crystal  system  method  remark  energy change from the bare film (per H2O taken up, negative if favorable) [eV]
(111)-cut slab of cubic HfO<sub>2</sub> (P-43m) with 5 cationic layers and vacuum on both sides  with 4 H2O taken up on each face per 44 Å² cell  LDA on r2SCAN+rVV10 geometries  the same calculation in r2SCAN+rVV10 missed its lab check; the film left that phase as it relaxed, and what it became depends on the search; the bare film was held to its symmetry  -1.593